Computed values

1. clean 4H-SiC(11-20) surface, Si atom (in SiH3; bonded to 3 H, and to C of the surface) of reacted SiH4 (split into SiH3 (on C) and H (on Si)), adsorbed at an areal density of 0.93/nm²: r2SCAN+rVV10 (remark: other products may be lower) minimum Si–H bond length 1.48 angstrom, d_max(Si–H) 1.57 angstrom, Si–C bond length to the surface 1.84 angstrom, height z (z = 0 at the top heavy atom of the adsorbate-free surface) 1.5 angstrom
2. (10-10)-oriented AlN whose outermost Al atoms each carry one OH and whose outermost N atoms each carry one H, Si atom (in SiH3; bonded to 3 H, and to O of the surface) of the adsorbed product of the step O-H* + SiH3(NiPr2) → O-SiH3* + HNiPr2, adsorbed at an areal density of 1.08/nm²: r2SCAN+rVV10 (remark: the surface is metastable, as it has a lower form; the product may have lower forms) minimum Si–H bond length 1.48 angstrom, d_max(Si–H) 1.49 angstrom, Si–O bond length to the surface 1.62 angstrom, height z (z = 0 at the top heavy atom of the adsorbate-free surface) 1.5 angstrom
3. pristine (0001) facet of β-phase Si3N4, Si atom (in C2H8NSi; bonded to 2 H and N, and to N of the surface) of reacted SiH3(NMe2) (split into C2H8NSi (on N and Si) and H (on Si)), adsorbed at an areal density of 0.67/nm²: r2SCAN+rVV10 (remark: the surface is metastable, as it has a lower form; other products may be lower) minimum Si–H bond length 1.47 angstrom, d_max(Si–H) 1.48 angstrom, bonded Si–N distance 1.84 angstrom, Si–N bond length to the surface 1.70 angstrom, height z (z = 0 at the top heavy atom of the adsorbate-free surface) 1.2 angstrom
4. dried amorphous SiO2, with strained, exposed Si and 1.4 free OH per nm², Si atom (in C2H8NSi; bonded to 2 H and N, and to O of the surface) of reacted SiH3(NMe2) (split into C2H8NSi (on O) and H (on Si)), coverage 0.69 per nm²: r2SCAN+rVV10 (remark: one small patch, and a learned potential made the glass; the surface is metastable, as it has a lower form; other products may be lower) minimum Si–H bond length 1.48 angstrom, d_max(Si–H) 1.50 angstrom, bonded Si–N distance 1.71 angstrom, Si–O bond length to the surface 1.62 angstrom, height z (z = 0 at the top heavy atom of the adsorbate-free surface) -0.2 angstrom